We ran Boltzmann equation in r2SCAN+U on tetragonal La<sub>2</sub>NiO<sub>4</sub> (P4<sub>2</sub>/ncm) and found that its κ<sub>C</sub>/(κ<sub>P</sub> + κ<sub>C</sub>) at T = 300 K (r2SCAN+U phonon BTE) is 24.76 % and its average frequency-normalised phonon broadening at 300 K from r2SCAN+U Boltzmann transport calculations is 5.01 %.
When popovite (Cu<sub>5</sub>O<sub>2</sub>(AsO<sub>4</sub>)<sub>2</sub>) is calculated with Boltzmann equation in r2SCAN+U, the κ<sub>C</sub>/(κ<sub>P</sub> + κ<sub>C</sub>) at T = 300 K (r2SCAN+U phonon BTE) is 25.00 % and the average frequency-normalised phonon broadening at 300 K from r2SCAN+U Boltzmann transport calculations is 5.80 %.
We ran Boltzmann equation in r2SCAN+U on monoclinic CaLaFeSnO<sub>6</sub> (Pc) and found that its κ<sub>C</sub>/(κ<sub>P</sub> + κ<sub>C</sub>) at T = 300 K (r2SCAN+U phonon BTE) is 14.36 % and its average frequency-normalised phonon broadening at 300 K from r2SCAN+U Boltzmann transport calculations is 2.61 %.
We ran Boltzmann equation in r2SCAN+U on monoclinic PdV<sub>2</sub>O<sub>6</sub> (C2/c) and found that its κ<sub>C</sub>/(κ<sub>P</sub> + κ<sub>C</sub>) at T = 300 K (r2SCAN+U phonon BTE) is 11.51 %, its r2SCAN+U anisotropy ratio (max/min) of the lattice thermal conductivity at 300 K is 1.81, its smallest eigenvalue of the κ<sub>lat</sub> tensor (r2SCAN+U, T = 300 K) is 2.79 W/(m·K), its mean fractional phonon linewidth ⟨Γ/ω⟩ at T = 300 K from r²SCAN+U is 2.7 % and its Tr(κ<sub>ph</sub>)/3 at 300 K from the phonon Boltzmann equation at the r2SCAN+U level is 3.69 W/(m·K).
When PbSb2O6-type MnSb<sub>2</sub>O<sub>6</sub> is calculated with Boltzmann equation in r2SCAN+U, the κ<sub>C</sub>/(κ<sub>P</sub> + κ<sub>C</sub>) at T = 300 K (r2SCAN+U phonon BTE) is 1.99 % and the average frequency-normalised phonon broadening at 300 K from r2SCAN+U Boltzmann transport calculations is 1.18 %.
We ran Boltzmann equation in r2SCAN+U on monoclinic Nd<sub>2</sub>CoPtO<sub>6</sub> (P2<sub>1</sub>/c) and found that its κ<sub>C</sub>/(κ<sub>P</sub> + κ<sub>C</sub>) at T = 300 K (r2SCAN+U phonon BTE) is 6.21 % and its average frequency-normalised phonon broadening at 300 K from r2SCAN+U Boltzmann transport calculations is 2.14 %.
When Ba2Co(SeO3)3 (P-1) is calculated with Boltzmann equation in r2SCAN+U, the κ<sub>C</sub>/(κ<sub>P</sub> + κ<sub>C</sub>) at T = 300 K (r2SCAN+U phonon BTE) is 29.87 % and the mean fractional phonon linewidth ⟨Γ/ω⟩ at T = 300 K from r²SCAN+U is 5.0 %.
When hexagonal KCrO<sub>2</sub> (P6<sub>3</sub>/mmc) is calculated with Boltzmann equation in r2SCAN+U, the κ<sub>C</sub>/(κ<sub>P</sub> + κ<sub>C</sub>) at T = 300 K (r2SCAN+U phonon BTE) is 0.58 % and the average frequency-normalised phonon broadening at 300 K from r2SCAN+U Boltzmann transport calculations is 0.79 %.
We ran Boltzmann equation in r2SCAN+U on hexagonal Mg<sub>2</sub>Sn<sub>3</sub>O<sub>8</sub> (P6<sub>3</sub>mc) and found that its κ<sub>C</sub>/(κ<sub>P</sub> + κ<sub>C</sub>) at T = 300 K (r2SCAN+U phonon BTE) is 3.18 %, its lattice thermal conductivity anisotropy κ<sub>max</sub>/κ<sub>min</sub> at 300 K (r2SCAN+U, BTE) is 1.95, its lattice thermal conductivity along the least conductive direction at 300 K (BTE, r2SCAN+U) is 7.28 W/(m·K), its average frequency-normalised phonon broadening at 300 K from r2SCAN+U Boltzmann transport calculations is 1.27 % and its mean phonon thermal conductivity κ<sub>ph</sub> at 300 K calculated using r2SCAN with a Hubbard U correction is 11.9 W/(m·K).
We ran Boltzmann equation in r2SCAN+U on rhombohedral MgNi<sub>4</sub>O<sub>8</sub> (R-3m) and found that its κ<sub>C</sub>/(κ<sub>P</sub> + κ<sub>C</sub>) at T = 300 K (r2SCAN+U phonon BTE) is 1.08 % and its mean fractional phonon linewidth ⟨Γ/ω⟩ at T = 300 K from r²SCAN+U is 0.6 %.
When monoclinic Fe<sub>2</sub>(SeO<sub>4</sub>)<sub>3</sub> (P2<sub>1</sub>/c) is calculated with Boltzmann equation in r2SCAN+U, the κ<sub>C</sub>/(κ<sub>P</sub> + κ<sub>C</sub>) at T = 300 K (r2SCAN+U phonon BTE) is 45.00 % and the mean fractional phonon linewidth ⟨Γ/ω⟩ at T = 300 K from r²SCAN+U is 3.6 %.
When monoclinic Cd<sub>2</sub>Pd<sub>3</sub>O<sub>8</sub> (C2/m) is calculated with Boltzmann equation in r2SCAN+U, the κ<sub>C</sub>/(κ<sub>P</sub> + κ<sub>C</sub>) at T = 300 K (r2SCAN+U phonon BTE) is 1.51 %, the lattice thermal conductivity anisotropy κ<sub>max</sub>/κ<sub>min</sub> at 300 K (r2SCAN+U, BTE) is 1.68, the lattice thermal conductivity along the least conductive direction at 300 K (BTE, r2SCAN+U) is 8.43 W/(m·K), the mean fractional phonon linewidth ⟨Γ/ω⟩ at T = 300 K from r²SCAN+U is 0.9 % and the mean phonon thermal conductivity κ<sub>ph</sub> at 300 K calculated using r2SCAN with a Hubbard U correction is 12.24 W/(m·K).
We ran Boltzmann equation in r2SCAN+U on orthorhombic CaMnO<sub>3</sub> (Pnma) and found that its κ<sub>C</sub>/(κ<sub>P</sub> + κ<sub>C</sub>) at T = 300 K (r2SCAN+U phonon BTE) is 7.58 % and its average frequency-normalised phonon broadening at 300 K from r2SCAN+U Boltzmann transport calculations is 1.63 %.
When orthorhombic CuNiMnO<sub>4</sub> (Imma) is calculated with Boltzmann equation in r2SCAN+U, the κ<sub>C</sub>/(κ<sub>P</sub> + κ<sub>C</sub>) at T = 300 K (r2SCAN+U phonon BTE) is 7.99 % and the average frequency-normalised phonon broadening at 300 K from r2SCAN+U Boltzmann transport calculations is 3.15 %.
We ran Boltzmann equation in r2SCAN+U on tetragonal Ni<sub>4</sub>(PO<sub>4</sub>)<sub>3</sub> (I-42d) and found that its κ<sub>C</sub>/(κ<sub>P</sub> + κ<sub>C</sub>) at T = 300 K (r2SCAN+U phonon BTE) is 8.38 % and its average frequency-normalised phonon broadening at 300 K from r2SCAN+U Boltzmann transport calculations is 1.47 %.
When 9R-BaMnO3 (R-3m) is calculated with Boltzmann equation in r2SCAN+U, the κ<sub>C</sub>/(κ<sub>P</sub> + κ<sub>C</sub>) at T = 300 K (r2SCAN+U phonon BTE) is 4.96 % and the average frequency-normalised phonon broadening at 300 K from r2SCAN+U Boltzmann transport calculations is 1.43 %.